formula, space group, case, method, remark, result
GaSb, -, "Cu_i, q = +1, no scattering by free electrons or holes", PBEsol (partly with r2SCAN force constants) + T-matrix and Boltzmann transport, the same calculation in r2SCAN missed its lab check on dopants that give free carriers; the defect's scattering is probably a little low; the host's gap nearly or wholly closes in this functional, defect concentration at which κ_latt(300 K) is 10% below its defect-free value 1.2e+19 per cm³; defect concentration at which κ_latt(300 K) is 50% below its defect-free value 2.2e+20 per cm³
amorphous In-Ga-Zn oxide (In:Ga:Zn = 3:1:1), -, "In atom (bonded to 4 O; 3.07 Å from the defect) at an O vacancy with one H 3.6 Å away (charge -1; as H on metal; the missing O was bonded to 3 In; the metals nearest to the vacant site are Ga at 1.7 Å, In at 1.7 Å, In at 2.3 Å, In at 3.1 Å and In at 3.1 Å)", HSE06 on r2SCAN geometries, "such values missed their lab check, which had only other elements; a learned potential made the glass; it may ionize in a larger cell; metals trap two of the electrons, and in HSE06 such forms are almost never as stable as charge +1", ¹¹⁵In quadrupolar coupling constant C_Q 274 MHz
β-Si3N4(0001) covered with NH2 (6.0 nm⁻²) and NH (6.0 nm⁻²), -, "band of the scissor of NH2 bonded to Hf (mixed with the scissor of NH2 bonded to Hf and Si; 2 modes per cell) at the reacting site after the step N-HfCl(NH2)2* + NH3 → N-Hf(NH2)3* + HCl (earlier: HfCl4 binds at N-H and loses Cl as HCl, then NH3 replaces the grafted group's Cl with NH2, releasing HCl (twice)), in-plane cell area of 1.5 nm²", PBEsol, such values missed their lab check in r2SCAN+rVV10; the product may have lower forms, intensity-weighted ⟨ν̃_harm⟩ 1467 cm-1
amorphous InZnO_x (In/Zn = 2/1), -, "O atom (bonded to 3 In and 1 Zn; 3.29 Å from the defect) at an O vacancy with one H 3.8 Å away (charge -1; as H on metal; the missing O was bonded to 3 In and 1 Zn; the metals nearest to the vacant site are Zn at 1.8 Å, In at 1.8 Å, In at 2.2 Å, Zn at 2.9 Å and In at 3.2 Å)", HSE06 on r2SCAN geometries, "such values missed their lab check; a learned potential made the glass; it may ionize in a larger cell; metals trap two of the electrons, and in HSE06 such forms are almost never as stable as charge +1", ¹⁷O quadrupolar coupling constant C_Q -1.19 MHz
Mo, Im-3m, "decohesion at a (100) layer of interstitial hydrogen atoms, Γ_H = 2.52 nm⁻² (1 per 4 primitive 2D cells), cell charge q = 0, cleaved between atomic planes spaced by 1.58 Å", r2SCAN, r2SCAN probably overstates the clean faces' magnetism, normal traction T_n at rigid opening δ = 0.25 Å 28.5 GPa; normal traction T_n at rigid opening δ = 0.45 Å 37.4 GPa; normal traction T_n at rigid opening δ = 0.65 Å 40.0 GPa; normal traction T_n at rigid opening δ = 0.9 Å 37.4 GPa; normal traction T_n at rigid opening δ = 1.4 Å 26.6 GPa; normal traction T_n at rigid opening δ = 2.2 Å 11.4 GPa
surface reaction NH3* + F* → NH2* + HF* on an Mo/Si-terminated tetragonal MoSi2(110) slab, -, -, rev-vdW-DF2, this method missed its lab check, energy barrier measured from the isolated adsorbed reactants 1.26 eV
reaction RuCl* → Ru* + Cl* on Ru/Si-terminated CsCl-type RuSi(110) precovered with 14.4 Si per nm², -, in-plane cell area 0.97 nm², rev-vdW-DF2, the surface itself rearranges, "Ru-Cl separation at the saddle point for the dissociating bond 2.90 Å; magnitude of the imaginary vibrational wavenumber at the saddle point, slab kept rigid 47 cm-1; net Bader charge of the adsorbate at the transition state -1.34 e; ZPVE correction to the forward barrier height -0.01 eV"
O dangling bond (backed by one Si) with F in place of the O near the interface of SiO2 on Si0.75Ge0.25(001) strained to Si, -, 5.4 angstroms inside the SiO2 (amorphous) from interface 1, HSE06, one site in one model, "net spin polarization N↑ − N↓ in charge state 0 0.00 Bohr magnetons; distance from the F atom to its nearest bonded neighbor, Si, in the 0 charge state 1.577 Å; net atomic charge on the F atom from IAO population analysis, charge state 0 -0.55 e"
"InGaZnO4 (amorphous, low density, 5.53 g/cm³)", -, "O atom (bonded to 2 Ga and 1 Zn; 3.20 Å from the defect) at an O vacancy with one H 2.5 Å away (charge -1; as H on metal; the missing O was bonded to 4 In; the metals nearest to the vacant site are In at 1.9 Å, In at 2.0 Å, In at 2.5 Å, In at 2.7 Å and Ga at 3.6 Å)", r2SCAN, "not checked against measurements; a learned potential made the glass; metals trap two of the electrons, and in HSE06 such forms are almost never as stable as charge +1; includes a lasting rearrangement of the glass; without the cell's charged background, about 0.2 eV higher per unit of positive charge; with the core hole its sign may differ", initial-state oxygen 1s core-electron binding energy minus its mean value in the film without defects 0.30 eV; initial-state chemical shift of the O 1s XPS binding energy from the same atom's defect-free value -0.11 eV
"a single Sn adatom on bare NiSi(010), in the setting Pnma, whose b is the shortest axis", -, -, RPBE, "the same calculation in r2SCAN+rVV10 missed its lab check on metal adatoms; probably depends on the cell's size; the thin slab distorts; the surface is metastable, as it has a lower form", adsorption energy relative to the free atom (negative = bound) -3.610 eV
H⁺ release from [Hg(C2H7NO)(H2O)3]²⁺ yielding [Hg(C2H7NO)(OH)]⁺ + 2 H2O in water, -, "ligand, in any protonation state: ethanolamine", ωB97M-V/SMD//B3LYP-D4 with 12 explicit outer waters, this method missed its lab check; the method's mean absolute error on like measurements is 1.6 log units, −log₁₀ K_a (T = 25 °C) 3.5; ΔG° of reaction at 25 °C 19.9 kJ mol⁻¹
"H loss from cyclo[CH2CH2CH2CH2CH2CH2CH2CH]* to the surface, giving cyclo[CH2CH2CH2CH2CH2CH2CHCH]* + H*, on Rh(100)", -, -, harmonic transition-state theory on rev-vdW-DF2, this method missed its lab check on barriers, "log10 k_f(200 °C) in s⁻¹ 11.2; log10 k_f(300 °C) in s⁻¹ 11.5; log10 k_f(400 °C) in s⁻¹ 11.7; log10 of the reverse rate coefficient in s⁻¹ per surface site at 300 °C, for unit coverages of the reacting species 5.2"
monoclinic ZrO2, P21/c, "Sr on Zr's site next to Ta on Zr's site, charge -2, spin 1/2, about C1 symmetry, nucleus: Sr with 7 O at 2.29 to 2.48 Å, part of the defect, 3.36 Å from the atom with the most spin", HSE06, -, electric quadrupole coupling constant of strontium-87 41.3 MHz; quadrupolar asymmetry parameter η_Q 0.61; spin density integrated over the atom's Voronoi cell 0.000 electrons
AlN, -, "Ti_Al–H_i, charge +1, spin 1/2, about Cs symmetry, nucleus: Al with 4 N at 1.88 to 1.90 Å, 3.21 Å from the atom with the most spin", PBEsol on HSE06 geometries, this charge is never the stable one, e²qQ/h of ²⁷Al -1.46 MHz; spin density integrated over the atom's Voronoi cell 0.013 electrons
α-quartz SiO2, -, "Hf_Si–Zr_Si, charge -1, spin 1/2, about C1 symmetry, nucleus: O with 1 Si at 1.59 Å and 1 Hf at 1.95 Å, 4.65 Å from the atom with the most spin", r2SCAN on HSE06 geometries, "a lower, rearranged state exists", ¹⁷O quadrupole coupling constant -2.61 MHz; spin density integrated over the atom's Voronoi cell 0.019 electrons
interstitial H in amorphous In-Ga-Zn oxide (In:Ga:Zn = 3:1:2), -, "168-atom sample no. 3, Fermi level at the conduction band minimum, against ½H2", r2SCAN, "a learned potential made the glass; the activation energy is too high, to judge by measurements; corrected for the glass's own relaxation", "E_f + E_m (lowest formation energy, long-range migration barrier), q = +1 -0.14 eV"
BN, F-43m, "O_N–H_i, charge 0, C3v symmetry, local vibrational mode: the 2nd highest of 2, a bend or wag of H across its bond to B, 2-fold degenerate", r2SCAN, -, "harmonic frequency shift on replacing the defect's hydrogen with deuterium -504.8 cm-1; ν(H)/ν(D) (harmonic, H → D at the defect) 1.362"
short-circuited Pt(111)/wurtzite Al0.67Sc0.33N(0001)/Pt(111) capacitor, -, "8 cation planes thick, ordered alloy (minority cations in zigzag chains), epitaxially strained fcc Pt, ideally abrupt interfaces, single polar domain, Ti as the top electrode's first atomic plane, P down, away from the top interface", PBEsol with a finer k-mesh on r2SCAN+rVV10 geometries, the same calculation in HSE06 missed its lab check; an electrode reconstructed, conduction-band offset from the electrode Fermi level (P away from the interface) 0.43 eV; φ_Bn at the interface where P points from the film into the electrode 1.95 eV; Φ_p (P pointing away from the interface) 2.50 eV; Schottky barrier for holes Φ_Bp (P toward the contact) 0.98 eV
α-Al2O3, R-3c, "Hf on Al's site, charge -1", r2SCAN, -, Hf–O distance to the 3 nearest O neighbors 2.02 Å; spring constant along the Hf–O axis for each of the 3 nearest O atoms 13.1 eV/Å²; distance from Hf to each of its 4th through 6th closest O neighbors 2.21 Å; k_stretch(Hf–O) for the 4th–6th nearest O 4.7 eV/Å²
a-HfO2 between two TiN(001) contacts (5.2 extra O/nm²), -, Ti atom (bonded to 5 N at 2.00 to 2.13 Å and 1 F at 2.17 Å; bonded to the added F; 4.1 Å into the electrode from the electrode's other outer plane) at interstitial F (2.3 Å into the electrode from the electrode's outer plane) in a stack, PBEsol ΔSCF on r2SCAN geometries, "atoms' shifts narrowly missed their lab check; one small model of the interface; the stack has a lower, rebuilt form; includes a wider rearrangement of the stack; atoms move off their sites; a lower structure may be missing", "Ti 2p3/2 XPS peak position in binding energy (E_F = 0, calibrated to one measured peak) 455.41 eV; ΔE_B(Ti 2p) relative to the electrode-interior average without the defect -0.10 eV; titanium 2p chemical shift excluding final-state screening, referred to the average photoemission line inside the electrode when the defect is not present -0.06 eV; Ti 2p final-state shift vs. the mean peak position in the electrode interior in the absence of the defect -0.04 eV"
amorphous In-Ga-Zn oxide (In:Ga:Zn = 2:1:3), -, "Zn atom (bonded to 4 O; 3.90 Å from the defect) at interstitial H (charge +1; as a hydroxyl; nearest metals Ga at 2.5 Å, In at 2.5 Å, Ga at 2.8 Å, Zn at 2.9 Å and In at 2.9 Å)", r2SCAN, such values missed their lab check; a learned potential made the glass, C_Q(⁶⁷Zn) 36.3 MHz; η_Q 0.40
TiRu, Pm-3m, "Pd_Ti, Δμ_i ≤ 0 and vacancy E_f ≥ 0 as the only bounds on the rich limits, no limits from other compounds", PBEsol on r2SCAN geometries, not checked against measurements; may not be converged with the cell's size, heat of solution of bulk palladium at the Ru-rich limit 0.61 eV; heat of solution of bulk palladium at the Ti-rich limit 2.12 eV
amorphous InGaO_x (In/Ga = 3/1), -, "mean spectrum of 8 random O atoms, defect-free, melt-quenched sample 7, broadened by 1 eV, energy scale aligned to the experimental peak of ZnO", r2SCAN with a full core hole, not checked against measurements; a learned potential made the glass, peak absorption cross section at the oxygen K edge (1st peak out of 2) 1.07 Mb; cross section at the 2nd of 2 maxima in the O K-edge NEXAFS 0.74 Mb
Cu, Fm-3m, Cd on Cu's site, optB86b-vdW on r2SCAN geometries, not checked against measurements, "dissolution energy of Cd, referenced to bulk Cd 0.50 eV"
amorphous In-Ga-Zn-O (In:Ga:Zn = 1:3:2), -, "Ga atom (bonded to 4 O; 3.49 Å from the defect) at an O vacancy holding one H (charge -1; as H on metal; the missing O was bonded to 2 Ga and 1 Zn; nearest metals Ga at 1.5 Å, Ga at 1.7 Å, Zn at 2.3 Å, Ga at 3.2 Å and Ga at 3.3 Å)", r2SCAN, "not checked against measurements; a learned potential made the glass; metals trap two of the electrons, and in HSE06 such forms are almost never as stable as charge +1; without the cell's charged background, about 0.2 eV higher per unit of positive charge; with the core hole its sign may differ", initial-state gallium 1s core-electron binding energy minus its mean value in the film without defects 0.14 eV; initial-state chemical shift of the Ga 1s XPS binding energy from the same atom's defect-free value 0.01 eV
NiSi2, Fm-3m, Sn_i migration, r2SCAN, -, "QTAIM charge of Sn in the ground-state configuration 0.56 e; m_Sn, lowest-energy state 0 Bohr magnetons; relaxation volume in the lowest-energy state 30.1 Å^3; shortest Sn-Ni distance in the lowest-energy state 2.49 Å; shortest Sn-Si distance in the lowest-energy state 2.76 Å"
O* + NH* → N* + OH* on Pt(111), -, -, harmonic transition-state theory on RPBE//rev-vdW-DF2, -, "log10 of the forward reaction rate per site in s⁻¹ at unit coverages and 200 °C -1.5; log10 of the forward reaction rate per site in s⁻¹ at unit coverages and 300 °C 1.1; log10 of the forward reaction rate per site in s⁻¹ at unit coverages and 400 °C 2.9; log10 of the reverse rate coefficient in s⁻¹ per surface site at 300 °C, for unit coverages of the reacting species 2.8"
[Cu(C6H4N3)2]⁻ dissolved in water, -, "linear, singlet, ligand bound by 2 ring N; ligand, in any protonation state: benzotriazole", ωB97M-V/SMD//B3LYP-D4 with no outer waters, -, q_IAO(Cu) 0.65 e; mean intrinsic atomic orbital charge per benzotriazole ligand -0.83 e
"freestanding (100)-oriented ZrO2 thin film 6 cation layers thick, cut from the ferroelectric orthorhombic Pca2_1 phase", -, "polar c axis, 1×2 cell, bare, Hf-doped with 1 Hf replacing Zr per 51 Å² cell, dopants in the second cation layer", r2SCAN+rVV10, not checked against measurements; the doped film is only metastable; the k-mesh can miss a band edge, ionisation energy I for the face near the dopant sites 7.56 eV; ionization potential on the side away from the dopants 7.58 eV; dopant-side electron affinity 3.57 eV; electron affinity of the far surface 3.58 eV; calculated bandgap energy (counting any surface states) 3.99 eV
beta-Ga2O3, C2/m, "Si_Ga–Zn_Ga, charge +1, spin 1/2, on the Ga site with 4 O at a mean 1.84 Å and the Ga site with 4 O at a mean 1.84 Å, about C1 symmetry, nucleus: Ga with 6 O at 1.93 to 2.07 Å, 2.03 Å from the atom with the most spin", HSE06, the isotropic part lacks core polarization, isotropic hf interaction constant a of ⁶⁹Ga -48.9 MHz; anisotropic part (A∥ − a_iso)/2 of the ⁶⁹Ga hyperfine interaction -0.18 MHz
V_O near the Al2O3/In0.5Ga0.5As(001) interface (As-terminated In0.5Ga0.5As), -, "a-Al2O3 region, 5.2 Å from interface 1 (top face of As-terminated In0.5Ga0.5As(001) facing Al2O3)", TASK, one site in one model; one charge is only metastable; a lower structure may be missing; the same calculation in HSE06 missed its lab check, "trap energy E_T − E_V for the +2/+1 transition, with respect to the In0.5Ga0.5As valence band 0.93 eV"
Ta2AlC, P63/mmc, "added Sb atom, having taken the site of one Al, which it pushed off", r2SCAN, -, Sb magnetic moment 0 Bohr magnetons; relaxation volume ΔV_rel 16.9 Å^3; nearest Sb–Ta separation 2.84 Å; nearest Sb–Al separation 3.15 Å